compound; space group; method; optical reflectivity R at 450 nm [%]; optical reflectivity R at 550 nm [%]; optical reflectivity R at 633 nm [%]; optical reflectivity R at 650 nm [%]
Cu4Au3In; Pmma; r2SCAN meta-GGA; 55; 68; 80; 81
PdSn5As4; I4/mmm; r2SCAN meta-GGA; 76; 73; 72; 73